Computed values

MnCo4Ge6 in I-42m, #121 by r2SCAN+SOC -> m_orb(Mn) for M ∥ c 0.010 Bohr magnetons, orbital moment per Mn atom (M ∥ a) 0.010 Bohr magnetons
V4CrMn5 in P4/mmm, #123 by r2SCAN+SOC -> m_orb(Cr) for M ∥ c -0.015 Bohr magnetons, orbital moment per Cr atom (M ∥ a) -0.015 Bohr magnetons
FrFeMo2O8 in P-3, #147 by r2SCAN+SOC -> Fe orbital moment for magnetization along [−0.09 −0.11 1] 0.011 Bohr magnetons, Fe orbital moment for magnetization along [1 −0.06 0.01] 0.011 Bohr magnetons
NiPt3 in Cmmm by r2SCAN+SOC -> orbital moment per Ni atom (M ∥ a) 0.032 Bohr magnetons, m_orb(Ni) for M ∥ c 0.006 Bohr magnetons
HfZrFeRu in F-43m, #216 by r2SCAN+SOC -> m_orb(Fe) for M ∥ c 0.017 Bohr magnetons, m_orb(Ru) for M ∥ c 0.001 Bohr magnetons, orbital moment per Fe atom (M ∥ a) 0.017 Bohr magnetons
LaMnGa6 in P4/mmm, #123 by r2SCAN+SOC -> m_orb(Mn) for M ∥ c 0.005 Bohr magnetons, orbital moment per La atom (M ∥ a) -0.006 Bohr magnetons, orbital moment per Mn atom (M ∥ a) 0.023 Bohr magnetons
V4Ru3Pt2 in C2/m, #12 by r2SCAN+SOC -> Pt orbital moment for magnetization along [0.82 0 1] -0.004 Bohr magnetons, orbital magnetic moment of platinum with spins along the b axis -0.010 Bohr magnetons
TaFeCoGa in F-43m, #216 by r2SCAN+SOC -> orbital moment per Fe atom (M ∥ a) 0.038 Bohr magnetons
La2FeAgN in P4/mmm, #123 by r2SCAN+SOC -> orbital moment per Fe atom (M ∥ a) 0.037 Bohr magnetons
Ti2FeAl3 in P63/mmc, #194 by r2SCAN+SOC -> m_orb(Ti) for M ∥ c -0.008 Bohr magnetons, m_orb(Fe) for M ∥ c 0.056 Bohr magnetons, orbital moment per Fe atom (M ∥ a) 0.060 Bohr magnetons
Fr2MnH5 in I4mm, #107 by r2SCAN+SOC -> m_orb(Mn) for M ∥ c -0.008 Bohr magnetons, Mn orbital moment for magnetization along [1 −1 0] -0.003 Bohr magnetons
Y2ZrCo9 in R-3m by r2SCAN+SOC -> m_orb(Y) for M ∥ c -0.016 Bohr magnetons, m_orb(Zr) for M ∥ c -0.033 Bohr magnetons, orbital moment per Y atom (M ∥ a) -0.014 Bohr magnetons, orbital moment per Zr atom (M ∥ a) -0.032 Bohr magnetons